| formula | symmetry | system | theory | a-axis phonon thermal conductivity κ$_{ph}$ [W m-1 K-1] | κ$_{lat}$ (b axis) [W m-1 K-1] | lattice thermal conductivity along [001] [W m-1 K-1] |
|---|---|---|---|---|---|---|
| Cr2TeO6 | P42/mnm | at 300 K | r2SCAN+U | 38 | 38 | 51 |